First-principles data

At the r2SCAN level, the Se_S defect (site 2 of 3) in Cr5S8 in C2/m (substitution level 1/16) (remark: not the ground state) shows a near-Fermi-level density of states (DOS, window half-width ≈ 0.4 eV) of 0.281 states/eV per atom, a spin polarisation near the Fermi level of 93.76 %, a total magnetization of the cell of 28 μB and a highest spin magnetic moment among all atomic sites of 2.972 μB. According to LAK, the neutral O_i defect in TaNb3C2N2 in P-6m2 (supercell size: 32 atoms) has a near-Fermi-level density of states (DOS, window half-width ≈ 0.4 eV) of 0.318 states/eV per atom. According to HISS, the neutral Ga_V defect (site 1 of 2) in V5RuGa2 in P-4m2 (supercell size: 32 atoms) has a near-Fermi-level density of states (DOS, window half-width ≈ 0.4 eV) of 0.450 states/eV per atom. At the r²SCAN+rVV10 level, Ba6PtNi in P-31c shows a near-Fermi-level density of states (DOS, window half-width ≈ 0.4 eV) of 0.832 states/eV per atom. At the PBEsol level, Rh5Al in Cmmm shows a near-Fermi-level density of states (DOS, window half-width ≈ 0.4 eV) of 1.127 states/eV per atom. According to r2SCAN, Ca2Pt4AuSn3 in P-4m2 has a near-Fermi-level density of states (DOS, window half-width ≈ 0.4 eV) of 0.410 states/eV per atom. At the r²SCAN+SOC level, the neutral Va_Zr defect in Zr2TiIn in P4/mmm (supercell size: 32 atoms) shows a near-Fermi-level density of states (DOS, window half-width ≈ 0.4 eV) of 1.095 states/eV per atom. At the AM05 level, the neutral Ga_Ge defect (site 5 of 5) in Ti4GaGe7 in C2 (supercell size: 48 atoms) shows a near-Fermi-level density of states (DOS, window half-width ≈ 0.4 eV) of 0.306 states/eV per atom. At the r2SCAN level, Sc8Sn2Se3S3 in C2/m shows a near-Fermi-level density of states (DOS, window half-width ≈ 0.4 eV) of 0.445 states/eV per atom and an excess enthalpy over a mechanical mixture of Cmmm Sc4SnSe3 and Cmmm Sc4SnS3 of 13.29 meV per atom. According to r²SCAN+SOC, the Nb_W defect (site 1 of 2) in W4MoC5 in P-6m2 (substitution level 1/16) has a near-Fermi-level density of states (DOS, window half-width ≈ 0.4 eV) of 0.190 states/eV per atom. At the PBEsol level, MgTaIr2 in P4/mmm shows a near-Fermi-level density of states (DOS, window half-width ≈ 0.4 eV) of 0.568 states/eV per atom. According to r²SCAN+SOC, the S_B defect (site 4 of 4) in TiNb3B4 in Pmm2 (substitution level 1/16) has a near-Fermi-level density of states (DOS, window half-width ≈ 0.4 eV) of 0.234 states/eV per atom. At the GAM level, normal spinel nickel(II) aluminate (remark: doubtful: the cells may differ in a second way, such as a distortion that only some of them made, so their differences needn't come from the stated change) shows a near-Fermi-level density of states (DOS, window half-width ≈ 0.4 eV) of 0.449 states/eV per atom. According to r2SCAN, Cu3Sn in P63/mmc has a near-Fermi-level density of states (DOS, window half-width ≈ 0.4 eV) of 0.257 states/eV per atom. At the r2SCAN level, Ta5B2Si in Fmmm shows a near-Fermi-level density of states (DOS, window half-width ≈ 0.4 eV) of 0.306 states/eV per atom. At the r2SCAN level, K2ScRuO6 in Fm-3m shows a near-Fermi-level density of states (DOS, window half-width ≈ 0.4 eV) of 0.397 states/eV per atom. According to r2SCAN, the Ag_Pt defect in Pt2In3 in P-3m1 (doped with 16.7% silver) has a near-Fermi-level density of states (DOS, window half-width ≈ 0.4 eV) of 0.243 states/eV per atom. According to r²SCAN-L, the neutral Bi_i defect in Y4BiAs2Se in P2/m (supercell size: 32 atoms) has a near-Fermi-level density of states (DOS, window half-width ≈ 0.4 eV) of 0.267 states/eV per atom. At the PBEsol level, the Bi_Zr defect in FeZrF6 in Fm-3m (substitution level 1/4) shows a near-Fermi-level density of states (DOS, window half-width ≈ 0.4 eV) of 0.346 states/eV per atom, a spin polarisation near the Fermi level of -100 %, a total magnetization of the cell of 17 μB and a highest spin magnetic moment among all atomic sites of 3.661 μB. At the HISS level, Pd6ZnIn5 in C2/m shows a near-Fermi-level density of states (DOS, window half-width ≈ 0.4 eV) of 0.258 states/eV per atom. At the r²SCAN+SOC level, the neutral Va_Ta defect (site 2 of 2) in Hf3Ta4C7 in C2/m (supercell size: 42 atoms) shows a near-Fermi-level density of states (DOS, window half-width ≈ 0.4 eV) of 0.196 states/eV per atom. At the PBEsol level, the neutral Va_O defect (site 1 of 3) in Ruddlesden–Popper Sr2LaMn2O7 (supercell size: 48 atoms) shows a near-Fermi-level density of states (DOS, window half-width ≈ 0.4 eV) of 0.177 states/eV per atom, a spin polarisation near the Fermi level of 33.31 %, a total magnetization of the cell of 29.38 μB and a highest spin magnetic moment among all atomic sites of 3.121 μB. According to r2SCAN, CaLaIr4As4 in P4/mmm has a near-Fermi-level density of states (DOS, window half-width ≈ 0.4 eV) of 0.444 states/eV per atom. At the r2SCAN level, the Rh_Co defect in TiIrCo4 in F-43m (substitution level 1/16) (remark: doubtful) shows a near-Fermi-level density of states (DOS, window half-width ≈ 0.4 eV) of 0.949 states/eV per atom, a spin polarisation near the Fermi level of -50.33 %, a total magnetization of the cell of 27 μB and a highest spin magnetic moment among all atomic sites of 1.919 μB. According to PBEsol, Ir6Rh6Ti3Al in Fmm2 has a near-Fermi-level density of states (DOS, window half-width ≈ 0.4 eV) of 0.823 states/eV per atom, a Hill-averaged shear modulus GH of 147.0 GPa, a polycrystalline Young's modulus (Hill) of 376.8 GPa, a maximum zone-centre phonon frequency ω_max of the modelled cell of 291.2 cm⁻¹, an excess enthalpy over a mechanical mixture of Pmmm Ir3Rh3Al2 and Pmmm Ir3Rh3Ti2 of -5.939 meV per atom and a VRH Poisson's ratio of 0.281. At the HSE12 level, Y2ZnAl in Fm-3m shows a near-Fermi-level density of states (DOS, window half-width ≈ 0.4 eV) of 0.425 states/eV per atom. According to HSE06, the neutral Va_W defect (site 3 of 3) in NbW3Mo2C3 in P3m1 (supercell size: 36 atoms) has a near-Fermi-level density of states (DOS, window half-width ≈ 0.4 eV) of 0.343 states/eV per atom. According to SCAN, Ga5AlN3As3 in P31m has a near-Fermi-level density of states (DOS, window half-width ≈ 0.4 eV) of 0.113 states/eV per atom. At the r²SCAN+SOC level, the neutral Mg_Ga defect (3-fold site) in Mg2La3Ga9 in C2/m (supercell size: 28 atoms) shows a near-Fermi-level density of states (DOS, window half-width ≈ 0.4 eV) of 0.360 states/eV per atom. According to BEEF-vdW, In3Bi3Se8 in R-3m has a near-Fermi-level density of states (DOS, window half-width ≈ 0.4 eV) of 0.249 states/eV per atom. At the vdW-DF-cx level, Mo2CoNi in I4/mmm shows a near-Fermi-level density of states (DOS, window half-width ≈ 0.4 eV) of 0.972 states/eV per atom, a spin polarisation near the Fermi level of 3.49 % and a highest spin magnetic moment among all atomic sites of 0.454 μB. According to r²SCAN+SOC, TaMo3S7Te in P3m1 has a near-Fermi-level density of states (DOS, window half-width ≈ 0.4 eV) of 0.214 states/eV per atom.